Calculated properties

With DFT-r2SCAN, we obtain for the Rh-Al compound RhAl3 in P4/nmm a density of states N(E) averaged over approximately EF ± 0.2 eV of 0.401 states/eV per atom.

With r2SCAN+rVV10, we obtain for InGaPSb in R3m (+2.4% [0001] uniaxial strain) a density of states N(E) averaged over approximately EF ± 0.2 eV of 0.065 states/eV per atom, an energy difference ΔE with respect to the unstrained lattice of 5.194 meV atom⁻¹ and a uniaxial stress (tension positive) of 2.516 GPa.

With r2SCAN+SOC, we obtain for the Ti-Mo-Ir-Cu compound Ti3Mo3IrCu in R3 a density of states N(E) averaged over approximately EF ± 0.2 eV of 0.728 states/eV per atom.

Calculations on palladium fluoride (PdF3) in R-3c ([1-100], [11-20] shear strain component = +5.4%) with DFT-HSE06 yield a density of states N(E) averaged over approximately EF ± 0.2 eV of 0.334 states/eV per atom.

With HISS, we obtain for the Nb-Cu compound Nb5Cu in Cmmm a density of states N(E) averaged over approximately EF ± 0.2 eV of 0.830 states/eV per atom.

With SCAN+rVV10, we obtain for magnesium rhodium nickel carbide (MgRh2NiC) in P4/mmm a density of states N(E) averaged over approximately EF ± 0.2 eV of 0.251 states/eV per atom.

Calculations on SnSi3CGe3 in P3m1 with SCAN yield a density of states N(E) averaged over approximately EF ± 0.2 eV of 0.037 states/eV per atom.

Calculations on In2NSb in R3m with LAK yield a density of states N(E) averaged over approximately EF ± 0.2 eV of 0.398 states/eV per atom.

With DFT-r2SCAN, we obtain for VP4 in C2/c (-2.4% biaxial strain in the (100) plane, other dimensions held) a density of states N(E) averaged over approximately EF ± 0.2 eV of 0.417 states/eV per atom, an energy difference ΔE with respect to the unstrained lattice of 16.36 meV atom⁻¹ and an average in-plane stress (tensile positive) of -7.362 GPa.

Calculations on CsAgAsCl6 in C2 (+1% [001] uniaxial strain) with DFT (LDA) (remark: doubtful: the average over energy may be far from the value at the Fermi level itself, and can even change the other way) yield a density of states N(E) averaged over approximately EF ± 0.2 eV of 0.578 states/eV per atom.

Calculations on the Au-Pd-Sn compound AuPd2Sn in P3m1 (fixed AuAg2Sn cell) with DFT-PBEsol yield a density of states N(E) averaged over approximately EF ± 0.2 eV of 0.669 states/eV per atom, an average band velocity magnitude at EF of 4.303 10⁵ m/s, a direction-averaged ωp of 5.199 eV, a ħω_p,ab of 5.414 eV, a c-axis Drude plasma frequency of 4.740 eV and a (ρλ)_avg over directions of 11.51 10⁻¹⁶ Ω m².

Calculations on Ca2HgNAs in P4/mmm with DFT-PBEsol yield a density of states N(E) averaged over approximately EF ± 0.2 eV of 0.236 states/eV per atom, a G_VRH of 40.71 GPa, an E_VRH of 102.6 GPa, a second-order elastic constant C11 of 134.6 GPa, a second-order elastic constant C12 of 26.48 GPa and a second-order elastic constant C13 of 46.22 GPa.

With DFT-HSE06, we obtain for RuCuTi2 in Fm-3m a density of states N(E) averaged over approximately EF ± 0.2 eV of 0.469 states/eV per atom and an average band velocity magnitude at EF of 4.400 10⁵ m/s.

With rev-vdW-DF2, we obtain for Ca4Pd4ZnHg in C2/m a density of states N(E) averaged over approximately EF ± 0.2 eV of 0.421 states/eV per atom.

With DFT (LDA), we obtain for the V-Cr compound V7Cr in I4/mmm ((001) biaxial strain, ε = -1.5%) a density of states N(E) averaged over approximately EF ± 0.2 eV of 1.603 states/eV per atom.

With DFT-PBEsol, we obtain for PbGe9 in Cm a density of states N(E) averaged over approximately EF ± 0.2 eV of 0.070 states/eV per atom, a G_VRH of 37.90 GPa, an E_VRH of 93.91 GPa, a VRH Poisson's ratio of 0.239, an isotropic aggregate VP of 4.344 km s⁻¹ and a transverse acoustic velocity vT in polycrystalline form of 2.544 km s⁻¹.